Q: What does r2SCAN-D4//ωB97X-D3(BJ) give for the gas-phase dissociative ionization e⁻ + SiI(OMe)2 → Si(OMe)2⁺ + I + 2 e⁻ (remark: not checked against measurements)?
A: The E<sub>th</sub> (thermochemical, 0 K) is 9.90 eV.

Task: estimate the PBEsol on HSE06 geometries result for P substituting for Si in alpha-quartz SiO<sub>2</sub> [P3<sub>2</sub>21] (charge 0, spin 1/2, about C2 symmetry, nucleus: Si with 4 O at 1.61 Å, 4.63 Å from the atom with the most spin) (remark: this charge is never the stable one; the isotropic part lacks core polarization).
Answer: ²⁹Si isotropic hf coupling (A<sub>xx</sub> + A<sub>yy</sub> + A<sub>zz</sub>)/3 -0.40 MHz and axial component b of the ²⁹Si hyperfine tensor (A∥ = a + 2b) -0.21 MHz

Task: estimate the HSE06 on r2SCAN geometries result for an O atom (bonded to 1 In, 1 Ga and 1 Zn at 1.87 to 2.11 Å) in underdense amorphous InGaZnO<sub>4</sub> of density 5.53 g/cm³ (melt-quench model no. 4, without defects) (remark: such values missed their lab check; a learned potential made the glass).
Answer: ¹⁷O quadrupolar coupling constant C_Q 5.41 MHz

Q: What does optB88-vdW//r2SCAN+rVV10 give for bis(cyclopentadienyl)dihydridomolybdenum adsorbed on bare molybdenum(110) (in-plane cell area 1.12 nm²) (remark: not checked against measurements; the adsorbed molecule has a nearly broken bond)?
A: The molecular adsorption energy (negative if bound) is -3.04 eV.

Q: What does HSE06 on r2SCAN+rVV10 geometries give for germanium-doped Hf<sub>0.5</sub>Zr<sub>0.5</sub>O<sub>2</sub> in the polar Pca2_1 phase, Ge on 6.25% of cation sites (polar-phase (001) in-plane lattice, ε<sub>∥</sub> = -2%, this phase in its lowest-energy epitaxial orientation, single quasirandom Hf<sub>15</sub>Zr<sub>15</sub>Ge<sub>2</sub>O<sub>64</sub> supercell) (remark: not checked against measurements)?
A: The relative energy with respect to the ferroelectric Pca2_1 film is -16.1 meV per formula unit.

Task: estimate the rev-vdW-DF2 result for Si substituting for one Cu atom at a depth of 3.6 Å in Cu(100).
Answer: vertical position of Si above the clean surface's outermost atoms -3.54 Å, deviation of the silicon atom from the regular lattice position 0.02 Å, shortest Si–Cu distance 2.54 Å, QTAIM charge of Si 0.14 e and maximum relaxation distance of any host atom 0.08 Å

Task: estimate the HSE06 ΔSCF on r2SCAN+rVV10 geometries result for an N atom (in C6H19AlN3; bonded to 2 C and Al; one of 2 alike) of reacted Al(NMe2)3 (turned into C6H19AlN3 (with H from the slab, on Si)) on Si(100)-(2×1), with one H on each dimer atom (coverage 0.85 per nm²) (remark: not checked against measurements; other products may be lower).
Answer: N 1s binding energy shift relative to N bonded to 2 C and Al in gas-phase Al(NMe2)3 -1.12 eV

Q: What does LAK on r2SCAN geometries give for a Zn atom (neighbours O at 1.94, 1.96 and 1.98 Å; nearest metal Ga at 2.80 Å; 1.84 Å from the defect) at an O vacancy (charge +1; the missing O was bonded to 1 Ga and 3 Zn; nearest metals Ga at 1.7 Å, Zn at 1.8 Å, Zn at 2.8 Å, Zn at 2.8 Å and Zn at 3.1 Å) in amorphous gallium-zinc oxide (1:5 Ga:Zn) (remark: not checked against measurements; a learned potential made the glass; the isotropic part lacks core polarization; this form is never the stable one in HSE06)?
A: The isotropic ⁶⁷Zn hyperfine coupling constant is 93.0 MHz, the ⁶⁷Zn hyperfine principal value (smallest in magnitude) is 80.0 MHz, the principal ⁶⁷Zn HFCC (middle in magnitude) is 85.0 MHz and the ⁶⁷Zn hyperfine coupling A<sub>zz</sub> (largest-magnitude principal value) is 113 MHz.

Q: What does HSE give for F substituting for C neighboring P substituting for C in 4H-SiC (energetically preferred configuration in each charge state) (remark: not checked against measurements)?
A: The lowest principal value of the elastic dipole tensor for q = +1, E<sub>F</sub> = E<sub>VBM</sub> (positive = expansive) is 6.4 eV, the median eigenvalue of P<sub>ij</sub> for q = +1 and E<sub>F</sub> = E<sub>v</sub> (positive = lattice expansion) is 26.4 eV and the P<sub>1</sub> in the +1 charge state for E<sub>F</sub> = E<sub>v</sub> (elastic dipole principal values ordered P<sub>1</sub> ≥ P<sub>2</sub> ≥ P<sub>3</sub>, positive for dilatation of the crystal) is 39.0 eV.

Task: estimate the ωB97M-V/SMD//B3LYP-D4 result for the cleavage of the Si-N bond in SiF<sub>3</sub>-NHSiH<sub>3</sub> (Si3N4 cluster model) by aqueous HF in the presence of H<sub>3</sub>PO<sub>4</sub> (associative reaction path, 1 M etchant as a preformed complex, 3 added explicit waters) (remark: this method missed its lab check; rough, as its top isn't a saddle; ωB97M-V's Si-N barriers are far below those from measured etch rates).
Answer: gas-phase electronic contribution to the activation free energy at 25 °C 78.1 kJ/mol, continuum solvation contribution to the Gibbs energy of activation at 25 °C -1.3 kJ/mol, zero-point correction to the Gibbs free energy barrier at 25 °C -13.4 kJ/mol, thermal enthalpy component of the free energy barrier at 25 °C 4.6 kJ/mol and ΔG‡ − ΔH‡ at 25 °C (entropic term, −TΔS‡) -13.4 kJ/mol

Q: What does B2GP-PLYP-D3(BJ)//ωB97X-D3(BJ) give for gaseous ZnMe(CH2SiMe3) (name: methyl(trimethylsilylmethyl)zinc)?
A: The ionisation energy (vertical) is 8.88 eV.

Q: What does LAK + Boltzmann transport with a constant mean free path give for Zr7As4 [C2/m] (r2SCAN structure, axes b < c < a) (remark: not checked against measurements)?
A: The transverse ordinary magnetoresistance Δρ/ρ<sub>0</sub> (three-axis mean, B × mean free path = 100 T·nm) is 4.2 %, the transverse ordinary magnetoresistance Δρ/ρ<sub>0</sub> (three-axis mean, B × mean free path = 1000 T·nm) is 91 %, the relative resistivity change from orbital motion in a longitudinal magnetic field, averaged over three axes at Bℓ = 100 T nm is 2.4 % and the relative resistivity change from orbital motion in a longitudinal magnetic field, averaged over three axes at Bℓ = 1000 T nm is 42 %.

Task: estimate the ωB97X-D3(BJ) result for gaseous MeOH⁺ (doublet, cation of: methanol).
Answer: shortest C–H bond distance 1.087 Å, r<sub>max</sub>(C–H) 1.127 Å, distance between C and O 1.355 Å and d(O-H) 0.986 Å

Q: What does GGA-PBEsol give for diffusion of interstitial vanadium in monoclinic HfO<sub>2</sub> (path: the lowest for long-range travel along one line, charge +2) (remark: a rival form or path lies close; the supercell may bias an open shell's anisotropy; not checked against measurements)?
A: The minimum eigenvalue of ΔP<sub>ij</sub> = P<sub>ij</sub>(saddle) − ⟨P<sub>ij</sub>(ground state)⟩, averaged over orientations, P being the elastic dipole tensor (positive for expansion) is 2.5 eV, the intermediate principal value of the saddle-point elastic dipole tensor relative to the orientation-averaged ground state (positive = expansive) is 7.7 eV and the largest principal value of the saddle-point elastic dipole tensor relative to the orientationally averaged ground-state dipole tensor (positive for lattice expansion) is 26.6 eV.

Task: estimate the r²SCAN result for a Ga atom (bonded to 4 O; 3.90 Å from the defect) at interstitial H (charge -1; as a hydroxyl; nearest metals In at 2.6 Å, In at 2.8 Å, In at 2.9 Å, Ga at 3.0 Å and In at 3.1 Å) in In-Ga-Zn oxide (amorphous, 2:2:1 metal atomic ratio) (remark: such values missed their lab check; a learned potential made the glass; the structure isn't a minimum in HSE06; metals trap two of the electrons, and in HSE06 such forms are almost never as stable as charge +1; includes a lasting rearrangement of the glass).
Answer: ⁷¹Ga quadrupolar coupling constant C_Q 15.8 MHz and EFG tensor asymmetry 0.42

Task: estimate the harmonic transition-state theory on RPBE//rev-vdW-DF2 result for SiI<sub>3</sub>OCH(CH<sub>3</sub>)<sub>2</sub>* decomposition to SiI<sub>2</sub>OCH(CH<sub>3</sub>)<sub>2</sub>* + I* on the Si termination of C49-TiSi<sub>2</sub>(021) in the a < c < b cell setting.
Answer: log10 of the backward rate constant in site⁻¹ s⁻¹ at 300 °C and unit coverages 2.7 and log10 of the reaction probability per gas-surface collision at 300 °C -10.5

Task: estimate the r2SCAN+rVV10 result for sphalerite-type Al<sub>0.67</sub>Sc<sub>0.33</sub>N with In occupying 16.7% of the cation sublattice (cell and ions relaxed to zero stress, single Al<sub>24</sub>Sc<sub>16</sub>In<sub>8</sub>N<sub>48</sub> SQS cell).
Answer: ECN(Al) 4.0, average length of bonds to Al 1.919 Å, ECN(Sc) 4.0, average length of bonds to Sc 2.077 Å, ECN(In) 4.0 and average length of bonds to In 2.140 Å

Task: estimate the PBE0-D3(BJ) result for the gas-phase reaction Te(NiPr2)2 → Te(NHiPr)(NiPr2) + propene (remark: not checked against measurements).
Answer: one-step activation enthalpy at 298 K 251.4 kJ/mol and ΔS‡ (298 K, 1 bar), one step -8 J/(mol K)

Q: What does r²SCAN give for substitutional Mn on Ru sites at the RuAl(110)/TiN(111) interface (N-terminated TiN) (preferred site, area per solute 1.64 nm², surface cell ratio 13:21, relative rotation 11.3°, residual TiN strain 1.7% / -1.2%) (remark: an idealized interface, with no sites tried inside the TiN)?
A: The nearest N neighbor distance of the Mn solute is 2.07 Å, the nearest Al neighbor distance of the Mn solute is 2.65 Å, the nearest Ti neighbor distance of the Mn solute is 2.78 Å, the Bader charge of solute Mn is 0.62 e, the Hirshfeld-projected local moment on the Mn impurity atom is 3.63 Bohr magnetons and the Voronoi volume of the Mn solute is 12.3 Å³.

Task: estimate the ωB97X-D3(BJ) result for gaseous RuO2F⁻ (singlet, anion of: fluorodioxoruthenium).
Answer: distance from central Ru to ligand O 1.672 Å, distance between Ru and F 1.951 Å, smallest F–Ru–O bond angle 112 degrees, maximum F–Ru–O valence angle 113 degrees and angle between two Ru–O bonds 135 degrees

Task: estimate the r²SCAN result for an O vacancy with added H near the interface of amorphous SiO2 on amorphous InGaZnO4 (6.4 Å into the amorphous InGaZnO4 from interface 1) (remark: one site in one model; a nearby site is lower; a lower state of another sort isn't counted; a lower structure may be missing; the passivant doesn't stay bonded at the defect; binding against interstitial H probably comes from the glass's unlike sites, not an attraction; includes a wider rearrangement of the stack; an unsure charge correction; not checked against measurements).
Answer: hydrogen binding energy with respect to interstitial H 6.0 Å into amorphous InGaZnO<sub>4</sub> (positive = bound), Fermi level in the middle of the amorphous InGaZnO<sub>4</sub> band gap 0.74 eV

Task: estimate the r2SCAN with HSE06 band edges result for Sc substituting for In in bixbyite In<sub>2</sub>O<sub>3</sub> (at the 24d position, 6 × O at ⟨d⟩ = 2.19 Å, dopant-favourable limit of the growth conditions (Δμ_Sc = -5.05 eV, Δμ_In = -0.02 eV, zero = pure element)) (remark: not checked against measurements).
Answer: defect formation energy of the 0 charge state for E<sub>F</sub> at the valence band edge 0.23 eV and defect formation energy E^f for a mid-gap Fermi level 0.23 eV

Task: estimate the PBE0-D3(BJ)//ωB97X-D3(BJ) result for the gas-phase dissociation Fe(C4H6)(CO)3 → Fe(CO)3 + 1,3-C4H6 (ligand: butadiene) (remark: not checked against measurements; the double hybrid and the other functionals disagree).
Answer: 0 K bond dissociation energy 2.29 eV

Task: estimate the PBE0-D3(BJ)//ωB97X-D3(BJ) result for the gas-phase ion-pair formation e⁻ + InMe2(OAc) → InMe2⁺ + OAc⁻ + e⁻ (remark: not checked against measurements).
Answer: E<sub>th</sub> (thermochemical, 0 K) 7.13 eV

Q: What does r2SCAN-D4//ωB97X-D3(BJ) give for the gas-phase dissociative electron attachment e⁻ + SbO2F → SbOF⁻ + O (remark: not checked against measurements)?
A: The E<sub>th</sub> (thermochemical, 0 K) is 0.53 eV.

Q: What does rev-vdW-DF2 give for the surface reaction TiF(ads) + H(ads) → Ti(ads) + HF(ads) on TiN(100), N/Ti-terminated (remark: this method missed its lab check; a structure isn't fully relaxed; freeing the products takes more than this barrier; a reactant or product has no intact minimum)?
A: The E<sub>act</sub> vs. separately adsorbed reactants is 2.04 eV.

Task: estimate the HSE result for N substituting for O in zircon-type HfSiO<sub>4</sub> (charge 0, spin 1/2, about Cs symmetry, nucleus: Hf with 7 O at 2.11 to 2.31 Å and 1 N at 2.27 Å, 2.27 Å from the atom with the most spin) (remark: the isotropic part lacks core polarization).
Answer: smallest-magnitude principal value of the ¹⁷⁷Hf hyperfine tensor -16.3 MHz, principal component of A(¹⁷⁷Hf) with the second-largest magnitude -16.6 MHz and ¹⁷⁷Hf HFC principal value A<sub>ii</sub> (greatest in magnitude) -18.2 MHz

Q: What does CCSD(T)//PBE0-D3(BJ) give for the gas-phase reaction Zn(OMe)2 + H2S → Zn(OMe)(SH) + MeOH (remark: not checked against measurements; the reactants first form a complex; the barrier from the reactants' complex may be much higher)?
A: The one-step activation enthalpy at 298 K relative to the separated reactants is -20.9 kJ/mol.

Task: estimate the r²SCAN result for an O atom (bonded to 2 In, 1 Ga and 1 Zn; 3.12 Å from the defect) at interstitial H (charge +1; as a hydroxyl; nearest metals In at 2.5 Å, Ga at 2.7 Å, In at 2.7 Å, In at 2.9 Å and Ga at 2.9 Å) in In-Ga-Zn oxide (amorphous, 2:1:2 metal atomic ratio) (remark: such values missed their lab check; a learned potential made the glass).
Answer: ¹⁷O quadrupolar coupling constant C_Q 0.94 MHz and EFG tensor asymmetry 0.62

Q: What does r2SCAN with a full core hole give for an O atom (neighbours Ga at 2.02 Å (which has 5 O), In at 2.17 Å (5 O), In at 2.19 Å (6 O), Ga at 2.27 Å (4 O); 2.37 Å from the defect) at an O vacancy (charge 0; the missing O was bonded to 3 In and 1 Ga; nearest metals Ga at 1.8 Å, In at 1.8 Å, In at 2.2 Å, In at 2.5 Å and Ga at 3.3 Å) in amorphous indium-gallium oxide (1:1 In:Ga) (convolved with a 1 eV broadening function, energies calibrated on the observed peak of ZnO) (remark: not checked against measurements; a learned potential made the glass)?
A: The peak absorption cross section at the oxygen K edge (1st peak out of 2) is 0.92 Mb and the O K-edge XAS peak cross-section (peak 2 of 2) is 0.71 Mb.

Q: What does ωB97M-V//ωB97X-D3(BJ) give for the gas-phase dissociation NiCl2(cod)⁺ (rearranged) → NiCl2 + cod⁺ (cod: 1,5-cyclooctadiene) (remark: not checked against measurements; spin-contaminated)?
A: The E<sub>diss</sub> at 0 K is 1.33 eV.

Q: What does PBE0-D3(BJ)//ωB97X-D3(BJ) give for the gas-phase dissociative electron attachment e⁻ + Ge(allyl)Me3 → GeMe3⁻ + allyl (remark: not checked against measurements)?
A: The E<sub>th</sub> (thermochemical, 0 K) is 1.56 eV.